{"formula": "hexagonal BiWSe2", "sg": "#187", "xc": "G0W0 from r2SCAN", "excited-electron lifetime at 2 eV from one-shot GW [fs]": 18.5, "hot-electron inelastic mean free path at 2 eV calculated with G0W0 [nm]": 6.1, "hot-electron inelastic mean free path at 5 eV calculated with G0W0 [nm]": 1.8, "G0W0 hole lifetime at 2 eV [fs]": 11.3, "hot-hole inelastic mean free path λ_h at 2 eV from one-shot GW [nm]": 5.2}
{"formula": "tetragonal Ti4Ag3", "sg": "#139", "case": "start: r²SCAN", "xc": "G0W0 from r2SCAN", "excited-electron lifetime at 2 eV from one-shot GW [fs]": 3.7, "hot-electron inelastic mean free path at 2 eV calculated with G0W0 [nm]": 1.2, "G0W0 hole lifetime at 2 eV [fs]": 4.4, "hot-hole inelastic mean free path λ_h at 2 eV from one-shot GW [nm]": 1.5, "hot-electron inelastic mean free path at 5 eV calculated with G0W0 [nm]": 0.6}
{"formula": "PtGe2", "sg": "Pnnm", "xc": "G0W0 from r2SCAN", "excited-electron lifetime at 2 eV from one-shot GW [fs]": 10.5, "hot-electron inelastic mean free path at 2 eV calculated with G0W0 [nm]": 8.4, "hot-electron inelastic mean free path at 5 eV calculated with G0W0 [nm]": 2.6, "G0W0 hole lifetime at 2 eV [fs]": 5.9, "hot-hole inelastic mean free path λ_h at 2 eV from one-shot GW [nm]": 2.9}
{"formula": "CuZnSi", "sg": "P63/mmc", "xc": "G0W0 from r2SCAN", "excited-electron lifetime at 2 eV from one-shot GW [fs]": 9.7, "hot-electron inelastic mean free path at 2 eV calculated with G0W0 [nm]": 9.7, "hot-electron inelastic mean free path at 5 eV calculated with G0W0 [nm]": 2.5, "G0W0 hole lifetime at 2 eV [fs]": 12.0, "hot-hole inelastic mean free path λ_h at 2 eV from one-shot GW [nm]": 10.5}
{"formula": "orthorhombic ordered AuCd0.75Zn0.25", "sg": "#51", "case": "start: r²SCAN", "xc": "G0W0 from r2SCAN", "excited-electron lifetime at 2 eV from one-shot GW [fs]": 19.4, "hot-electron inelastic mean free path at 2 eV calculated with G0W0 [nm]": 21.8, "G0W0 hole lifetime at 2 eV [fs]": 14.2, "hot-hole inelastic mean free path λ_h at 2 eV from one-shot GW [nm]": 16.4, "hot-electron inelastic mean free path at 5 eV calculated with G0W0 [nm]": 4.2}
{"formula": "hexagonal Be2GaN", "sg": "#194", "xc": "G0W0 from r2SCAN", "excited-electron lifetime at 2 eV from one-shot GW [fs]": 7.0, "hot-electron inelastic mean free path at 2 eV calculated with G0W0 [nm]": 9.7, "hot-electron inelastic mean free path at 5 eV calculated with G0W0 [nm]": 1.9, "G0W0 hole lifetime at 2 eV [fs]": 4.5, "hot-hole inelastic mean free path λ_h at 2 eV from one-shot GW [nm]": 5.4}
{"formula": "rhombohedral GeAs4", "sg": "#166", "xc": "G0W0 from r2SCAN", "excited-electron lifetime at 2 eV from one-shot GW [fs]": 10.4, "hot-electron inelastic mean free path at 2 eV calculated with G0W0 [nm]": 14.0, "hot-electron inelastic mean free path at 5 eV calculated with G0W0 [nm]": 3.2, "G0W0 hole lifetime at 2 eV [fs]": 7.2, "hot-hole inelastic mean free path λ_h at 2 eV from one-shot GW [nm]": 8.6}
{"formula": "tetragonal CuAg2Zn3", "sg": "#123", "xc": "G0W0 from r2SCAN", "excited-electron lifetime at 2 eV from one-shot GW [fs]": 24.5, "hot-electron inelastic mean free path at 2 eV calculated with G0W0 [nm]": 24.9, "hot-electron inelastic mean free path at 5 eV calculated with G0W0 [nm]": 5.4, "G0W0 hole lifetime at 2 eV [fs]": 14.1, "hot-hole inelastic mean free path λ_h at 2 eV from one-shot GW [nm]": 11.7}
{"formula": "tetragonal BaCu2Bi2", "sg": "#139", "xc": "G0W0 from r2SCAN", "excited-electron lifetime at 2 eV from one-shot GW [fs]": 8.9, "hot-electron inelastic mean free path at 2 eV calculated with G0W0 [nm]": 6.3, "hot-electron inelastic mean free path at 5 eV calculated with G0W0 [nm]": 1.6, "G0W0 hole lifetime at 2 eV [fs]": 7.5, "hot-hole inelastic mean free path λ_h at 2 eV from one-shot GW [nm]": 3.2}
{"formula": "trigonal TiTa2S6", "sg": "#162", "case": "start: r²SCAN", "xc": "G0W0 from r2SCAN", "excited-electron lifetime at 2 eV from one-shot GW [fs]": 2.1, "hot-electron inelastic mean free path at 2 eV calculated with G0W0 [nm]": 0.4, "G0W0 hole lifetime at 2 eV [fs]": 8.2, "hot-hole inelastic mean free path λ_h at 2 eV from one-shot GW [nm]": 3.9, "hot-electron inelastic mean free path at 5 eV calculated with G0W0 [nm]": 0.7}
{"formula": "CuAuBe2", "sg": "Fm-3m", "xc": "G0W0 from r2SCAN", "excited-electron lifetime at 2 eV from one-shot GW [fs]": 12.6, "hot-electron inelastic mean free path at 2 eV calculated with G0W0 [nm]": 16.4, "hot-electron inelastic mean free path at 5 eV calculated with G0W0 [nm]": 3.6, "G0W0 hole lifetime at 2 eV [fs]": 10.6, "hot-hole inelastic mean free path λ_h at 2 eV from one-shot GW [nm]": 7.3}
{"formula": "cubic IrSn2", "sg": "#225", "xc": "G0W0 from r2SCAN", "excited-electron lifetime at 2 eV from one-shot GW [fs]": 11.3, "hot-electron inelastic mean free path at 2 eV calculated with G0W0 [nm]": 8.1, "hot-electron inelastic mean free path at 5 eV calculated with G0W0 [nm]": 2.8, "G0W0 hole lifetime at 2 eV [fs]": 7.3, "hot-hole inelastic mean free path λ_h at 2 eV from one-shot GW [nm]": 2.4}
{"formula": "V2ZnC MAX phase", "xc": "G0W0 from r2SCAN", "excited-electron lifetime at 2 eV from one-shot GW [fs]": 4.0, "hot-electron inelastic mean free path at 2 eV calculated with G0W0 [nm]": 0.7, "hot-electron inelastic mean free path at 5 eV calculated with G0W0 [nm]": 0.4, "G0W0 hole lifetime at 2 eV [fs]": 4.0, "hot-hole inelastic mean free path λ_h at 2 eV from one-shot GW [nm]": 1.0}
{"formula": "rhombohedral AgZn2Al", "sg": "#166", "xc": "G0W0 from r2SCAN", "excited-electron lifetime at 2 eV from one-shot GW [fs]": 14.8, "hot-electron inelastic mean free path at 2 eV calculated with G0W0 [nm]": 19.6, "hot-electron inelastic mean free path at 5 eV calculated with G0W0 [nm]": 4.3, "G0W0 hole lifetime at 2 eV [fs]": 11.6, "hot-hole inelastic mean free path λ_h at 2 eV from one-shot GW [nm]": 14.8}
{"formula": "Ir3Si4", "sg": "Pnma", "xc": "G0W0 from r2SCAN", "excited-electron lifetime at 2 eV from one-shot GW [fs]": 17.8, "hot-electron inelastic mean free path at 2 eV calculated with G0W0 [nm]": 4.4, "hot-electron inelastic mean free path at 5 eV calculated with G0W0 [nm]": 1.6, "G0W0 hole lifetime at 2 eV [fs]": 13.7, "hot-hole inelastic mean free path λ_h at 2 eV from one-shot GW [nm]": 3.4}
{"formula": "trigonal Sn3AsTe2", "sg": "#164", "case": "start: r²SCAN", "xc": "G0W0 from r2SCAN", "excited-electron lifetime at 2 eV from one-shot GW [fs]": 15.6, "hot-electron inelastic mean free path at 2 eV calculated with G0W0 [nm]": 17.7, "G0W0 hole lifetime at 2 eV [fs]": 7.3, "hot-hole inelastic mean free path λ_h at 2 eV from one-shot GW [nm]": 5.8, "hot-electron inelastic mean free path at 5 eV calculated with G0W0 [nm]": 2.7}
{"formula": "hexagonal TlTiSe2", "sg": "#194", "case": "start: r²SCAN", "xc": "G0W0 from r2SCAN", "excited-electron lifetime at 2 eV from one-shot GW [fs]": 2.1, "hot-electron inelastic mean free path at 2 eV calculated with G0W0 [nm]": 0.9, "G0W0 hole lifetime at 2 eV [fs]": 9.4, "hot-hole inelastic mean free path λ_h at 2 eV from one-shot GW [nm]": 4.6, "hot-electron inelastic mean free path at 5 eV calculated with G0W0 [nm]": 0.7}
{"formula": "LiAu2Ge", "sg": "Fm-3m", "xc": "G0W0 from r2SCAN", "excited-electron lifetime at 2 eV from one-shot GW [fs]": 16.3, "hot-electron inelastic mean free path at 2 eV calculated with G0W0 [nm]": 14.3, "hot-electron inelastic mean free path at 5 eV calculated with G0W0 [nm]": 2.6, "G0W0 hole lifetime at 2 eV [fs]": 13.4, "hot-hole inelastic mean free path λ_h at 2 eV from one-shot GW [nm]": 9.2}
{"formula": "monoclinic TiTaMo", "sg": "#12", "xc": "G0W0 from r2SCAN", "excited-electron lifetime at 2 eV from one-shot GW [fs]": 6.3, "hot-electron inelastic mean free path at 2 eV calculated with G0W0 [nm]": 2.7, "hot-electron inelastic mean free path at 5 eV calculated with G0W0 [nm]": 0.6, "G0W0 hole lifetime at 2 eV [fs]": 4.0, "hot-hole inelastic mean free path λ_h at 2 eV from one-shot GW [nm]": 0.9}
{"formula": "LiAg2Sb", "sg": "Cmcm", "xc": "G0W0 from r2SCAN", "excited-electron lifetime at 2 eV from one-shot GW [fs]": 14.0, "hot-electron inelastic mean free path at 2 eV calculated with G0W0 [nm]": 10.5, "hot-electron inelastic mean free path at 5 eV calculated with G0W0 [nm]": 2.6, "G0W0 hole lifetime at 2 eV [fs]": 8.2, "hot-hole inelastic mean free path λ_h at 2 eV from one-shot GW [nm]": 5.7}
{"formula": "trigonal Pt2CuSn2", "sg": "#164", "xc": "G0W0 from r2SCAN", "excited-electron lifetime at 2 eV from one-shot GW [fs]": 11.2, "hot-electron inelastic mean free path at 2 eV calculated with G0W0 [nm]": 10.1, "hot-electron inelastic mean free path at 5 eV calculated with G0W0 [nm]": 2.7, "G0W0 hole lifetime at 2 eV [fs]": 16.2, "hot-hole inelastic mean free path λ_h at 2 eV from one-shot GW [nm]": 3.8}
{"formula": "orthorhombic HfGe", "sg": "#63", "xc": "G0W0 from r2SCAN", "excited-electron lifetime at 2 eV from one-shot GW [fs]": 11.3, "hot-electron inelastic mean free path at 2 eV calculated with G0W0 [nm]": 7.1, "hot-electron inelastic mean free path at 5 eV calculated with G0W0 [nm]": 1.1, "G0W0 hole lifetime at 2 eV [fs]": 10.6, "hot-hole inelastic mean free path λ_h at 2 eV from one-shot GW [nm]": 4.5}
{"formula": "tetragonal Hf2As3", "sg": "#129", "case": "start: r²SCAN", "xc": "G0W0 from r2SCAN", "excited-electron lifetime at 2 eV from one-shot GW [fs]": 13.4, "hot-electron inelastic mean free path at 2 eV calculated with G0W0 [nm]": 5.6, "hot-electron inelastic mean free path at 5 eV calculated with G0W0 [nm]": 0.9}
{"formula": "In3AsS2", "sg": "Immm", "xc": "G0W0 from r2SCAN", "excited-electron lifetime at 2 eV from one-shot GW [fs]": 7.7, "hot-electron inelastic mean free path at 2 eV calculated with G0W0 [nm]": 5.7, "hot-electron inelastic mean free path at 5 eV calculated with G0W0 [nm]": 1.8, "G0W0 hole lifetime at 2 eV [fs]": 14.7, "hot-hole inelastic mean free path λ_h at 2 eV from one-shot GW [nm]": 6.7}
{"formula": "rhombohedral NaSn2As2", "sg": "#166", "xc": "G0W0 from r2SCAN", "excited-electron lifetime at 2 eV from one-shot GW [fs]": 11.4, "hot-electron inelastic mean free path at 2 eV calculated with G0W0 [nm]": 6.0, "hot-electron inelastic mean free path at 5 eV calculated with G0W0 [nm]": 1.7, "G0W0 hole lifetime at 2 eV [fs]": 3.4, "hot-hole inelastic mean free path λ_h at 2 eV from one-shot GW [nm]": 1.8}
{"formula": "Cu3Ti-type Cu3Sn", "case": "start: r²SCAN", "xc": "G0W0 from r2SCAN", "excited-electron lifetime at 2 eV from one-shot GW [fs]": 19.3, "hot-electron inelastic mean free path at 2 eV calculated with G0W0 [nm]": 16.8, "G0W0 hole lifetime at 2 eV [fs]": 21.0, "hot-hole inelastic mean free path λ_h at 2 eV from one-shot GW [nm]": 8.8, "hot-electron inelastic mean free path at 5 eV calculated with G0W0 [nm]": 4.3}
{"formula": "zinc-blende cobalt mononitride", "xc": "G0W0 from r2SCAN", "excited-electron lifetime at 2 eV from one-shot GW [fs]": 3.7, "hot-electron inelastic mean free path at 2 eV calculated with G0W0 [nm]": 1.4, "hot-electron inelastic mean free path at 5 eV calculated with G0W0 [nm]": 2.9, "G0W0 hole lifetime at 2 eV [fs]": 4.6, "hot-hole inelastic mean free path λ_h at 2 eV from one-shot GW [nm]": 0.6}
{"formula": "hexagonal TlTiS2", "sg": "#194", "case": "start: r²SCAN", "xc": "G0W0 from r2SCAN", "excited-electron lifetime at 2 eV from one-shot GW [fs]": 1.9, "hot-electron inelastic mean free path at 2 eV calculated with G0W0 [nm]": 0.8, "G0W0 hole lifetime at 2 eV [fs]": 9.9, "hot-hole inelastic mean free path λ_h at 2 eV from one-shot GW [nm]": 4.4, "hot-electron inelastic mean free path at 5 eV calculated with G0W0 [nm]": 0.7}
{"formula": "orthorhombic RuCuZn4", "sg": "#38", "xc": "G0W0 from r2SCAN", "excited-electron lifetime at 2 eV from one-shot GW [fs]": 6.1, "hot-electron inelastic mean free path at 2 eV calculated with G0W0 [nm]": 5.1, "hot-electron inelastic mean free path at 5 eV calculated with G0W0 [nm]": 2.3, "G0W0 hole lifetime at 2 eV [fs]": 3.2, "hot-hole inelastic mean free path λ_h at 2 eV from one-shot GW [nm]": 0.9}
{"formula": "YTe3", "sg": "Cmcm", "case": "start: r²SCAN", "xc": "G0W0 from r2SCAN", "excited-electron lifetime at 2 eV from one-shot GW [fs]": 17.3, "hot-electron inelastic mean free path at 2 eV calculated with G0W0 [nm]": 11.1, "G0W0 hole lifetime at 2 eV [fs]": 7.5, "hot-hole inelastic mean free path λ_h at 2 eV from one-shot GW [nm]": 3.2, "hot-electron inelastic mean free path at 5 eV calculated with G0W0 [nm]": 2.0}
{"formula": "cubic Ti3Sb", "sg": "#223", "case": "start: r²SCAN", "xc": "G0W0 from r2SCAN", "excited-electron lifetime at 2 eV from one-shot GW [fs]": 3.7, "hot-electron inelastic mean free path at 2 eV calculated with G0W0 [nm]": 0.9, "G0W0 hole lifetime at 2 eV [fs]": 1.8, "hot-hole inelastic mean free path λ_h at 2 eV from one-shot GW [nm]": 0.4, "hot-electron inelastic mean free path at 5 eV calculated with G0W0 [nm]": 0.4}